Q: What does LAK on r2SCAN geometries give for Se-doped 3C-SiC (F-43m) with 3.12% of the Si sites substituted (1.5×10²¹ cm⁻³) (periodic array of neutral dopants, at the undoped r2SCAN lattice, site symmetry -43m, no spin-orbit coupling) (remark: the same calculation in HSE06 missed its lab check; another form is close in energy, and other methods may prefer it)?
A: The computed band gap change of the undoped host at the same electron concentration in a jellium background is -0.103 eV, the optical mass m_opt with the donors replaced by host atoms and jellium at the same free-electron count is 0.414 mₑ and the bare plasma energy of the jellium-doped host at the same electron density is 3.17 eV.